| Formula | Symmetry | System | Functional | Work function [eV] |
|---|---|---|---|---|
| Hf3TiCN3 | P4mm | (110) surface, 9.0 Å film | PBE | 2.52 |
| Ca2Au2Pb | P4/mbm, no. 127 | (100) facet, t_film = 3.9 Å | PBE+D3 | 3.34 |